RaSrCrAmO6 (C2/c)
functional: r2SCAN+U shifted to the HSE06 gap
computed absorption onset energy minus bandgap: 0.65 eV
direct-transition absorption onset at α = 10 × 10⁴ cm⁻¹: 2.93 eV
α<sub>dir</sub>(589 nm): 0.00 per μm
ideal PCE at 0.5 μm absorber thickness (direct transitions only): 8.3 %

Cu<sub>3</sub>ZnAl<sub>2</sub> (P4/mmm)
functional: DFT-r2SCAN
remark: metallic, and in good metals electrons carry most of the heat
B/G ratio: 2.72
speed of longitudinal sound waves: 5.51 km s⁻¹
S-wave velocity V<sub>S</sub>: 2.74 km s⁻¹
Debye-averaged speed of sound: 3.07 km s⁻¹
Debye temperature θ<sub>D</sub>: 392 K
minimum phonon thermal conductivity: 1.1 W/m-K

Ti<sub>3</sub>MoIr<sub>2</sub> (P4/mmm)
functional: DFT-r2SCAN
reflectance at 450 nm: 53 %
reflectance at 550 nm: 56 %
reflectance at 633 nm: 63 %
reflectance at 650 nm: 64 %

Hf<sub>6</sub>Ru<sub>5</sub>Rh (Immm)
functional: DFT-r2SCAN
N(E<sub>F</sub>): 0.37 per eV per atom